First-principles data

DFT (PBEsol) predicts that Hf2Au2In in No. 136 has a c33 of 241.2 GPa, a c44 of 73.87 GPa, a νH of 0.312, a polycrystalline longitudinal elastic wave velocity vl of 3.974 km s⁻¹, an isotropic aggregate VS of 2.079 km s⁻¹ and an elastic Debye temperature θD of 257.2 K.

DFT (PBEsol) gives Zr3VIn2C2 in No. 156 a c33 of 241.1 GPa, a c44 of 85.70 GPa, a νH of 0.223, a polycrystalline longitudinal elastic wave velocity vl of 5.927 km s⁻¹, an isotropic aggregate VS of 3.538 km s⁻¹ and an elastic Debye temperature θD of 456.2 K.